Calculated properties

InGaPAs [Pmm2], -1.5% biaxial strain in the (001) plane by GGA-PBE => longest center-to-vertex distance in the In coordination polyhedron 2.624 angstrom, strain component in the direction normal to (001) 1.390 %
Pd2Au2In3Sn [Amm2], +1.2% uniaxial strain along [001] by DFT-LDA => longest center-to-vertex distance in the In coordination polyhedron 3.069 angstrom, average transverse strain -0.492 %
InAl5P2As4 [Pmm2], +2.4% biaxial strain parallel to (010) by GGA-PBEsol => longest center-to-vertex distance in the In coordination polyhedron 2.624 angstrom, strain component in the direction normal to (010) -1.425 %
intermetallic AgIn [C2/m], +3% biaxial strain parallel to (001) by r2SCAN meta-GGA => longest center-to-vertex distance in the In coordination polyhedron 3.195 angstrom, strain component in the direction normal to (001) -2.741 %